PBEsol gives In₃GaSe₄ (I422, #97) (under biaxial strain of -2.4% in the (110) plane) a unit-cell parameter a of 7.764 angstrom, a cell parameter along the c axis of 6.531 angstrom, a ρ of 6.164 g/cm³, a nearest-neighbor distance averaged over all atoms of 2.764 angstrom, a minimum distance from Se to its nearest neighbors of 2.603 angstrom and a d_max from Se to its first coordination shell of 2.616 angstrom.